Calculated properties

[DFT (r2SCAN)] La₁₂Ru₆Bi (Im3̄): real permittivity ε′ at 633 nm = -1.7, optical dielectric constant (imaginary part, 633 nm) = 22
[r²SCAN+U] InUI6 (R-3): heat of formation = -0.89 eV/atom